Within PBEsol, Ba2SbTaO6 in R-3 (at 6 GPa) is found to have a lowest optical-branch frequency at the BZ center (negative for an imaginary mode) of 34.65 cm⁻¹.

Sc2Zn in I4/mmm was studied in PBEsol, where its Debye temperature (elastic) equals 378.7 K.

LaZrPd6 in P4/mmm was studied in r2SCAN, where its formation energy from the elements equals -0.84 eV/atom.

BaCdZn2 in R3m was studied in r2SCAN, where its D(E) averaged from about 0.2 eV below to about 0.2 eV above EF equals 0.703 states/eV per atom and its Fermi velocity averaged over the Fermi surface equals 4.378 10⁵ m/s.

La2MnFeO6 in R-3 was studied in LDA (remark: doubtful: it includes the strain energy of another functional's geometry), where its formation energy from the elements equals -2.69 eV/atom.

RbKH2I4 in I4 was studied in MACE-MPA-0 (machine-learned potential), where its V/N equals 37.7 Å³/atom.

Within optB88-vdW, a 2D form of indium suboxide (remark: doubtful; without LO-TO splitting) is found to have a top zone-centre optical mode of 370 cm⁻¹.

Cd6Se4TeS in C222 was studied in r2SCAN, where its V/N equals 29.3 Å³/atom.

Bi2O3 in R3m was studied in AFQMC, where its E_coh per atom equals 3.844 eV/atom. In experiments on Bi2O3 (monoclinic, P21/c), the cohesive energy is 3.573 eV per atom (0 K).

Cu6Ge in R-3m was studied in MACE-MPA-0 (machine-learned potential), where its V/N equals 12.6 Å³/atom.

Within PBEsol, TaCoPtAl5 in Pmm2 (remark: without LO-TO splitting) is found to have a top zone-centre optical mode of 404 cm⁻¹.

Within AK13, Mg2SeTe in Pmn21 (Pm order with 50% unlike pairs) (remark: doubtful: a label or description may not fit the structure that was computed) is found to have a calculated energy band gap of 4.36 eV.

Within rVV10, Cu2InSn in Amm2 is found to have a D(E) averaged from about 0.2 eV below to about 0.2 eV above EF of 0.310 states/eV per atom and a Fermi velocity averaged over the Fermi surface of 11.43 10⁵ m/s.

Zr2MoGe2Si4 in C222 was studied in r2SCAN, where its V/N equals 15.9 Å³/atom.

Within OFR2, La2ZnIrO6 in P21/c is found to have a magnetic moment of 0.10 Bohr magnetons per atom.

Within SCAN+rVV10, Al4Ni3Ag in P-4m2 (+0.8% uniaxial strain along [001]) is found to have a D(E) averaged from about 0.2 eV below to about 0.2 eV above EF of 0.326 states/eV per atom.

Within PBE0, C4Cl4S3 in P-1 is found to have a calculated energy band gap of 3.94 eV.

IrMn in P4/mmm (+1.2% shear strain between [110] and [001]) was studied in PBEsol+DMFT, where its maximum PM-phase persistent d-shell moment equals 1.782 μB, its maximum short-time (τ = 0) d-shell moment equals 2.632 μB and its quasiparticle mass enhancement equals 3.481.

Within PBEsol, SrSbS4 in P-1 (+3% biaxial strain in the (001) plane) is found to have a calculated energy band gap of 0.73 eV.

Within r2SCAN+rVV10, TaVIr2 in P4/mmm (P4/mmm order with 0% unlike pairs) is found to have a D(E) averaged from about 0.4 eV below to about 0.4 eV above EF of 0.824 states/eV per atom.

MnCoAl2 in P4/mmm was studied in r2SCAN, where its magnetic moment equals 0.87 Bohr magnetons per atom.

Nb5CoZn4 in P4/mmm was studied in r2SCAN, where its calculated energy band gap equals 0.00 eV.

Within mBEEF, SrRuFeO6 in P-31c (-4.5% biaxial strain in the (0001) plane, other dimensions held) (remark: doubtful: the gap is so narrow that the bands may be crossed or inverted) is found to have a calculated energy band gap of 0.12 eV.

CaYCo2Ga in Imm2 was studied in PBEsol, where its formation energy from the elements equals -0.24 eV/atom.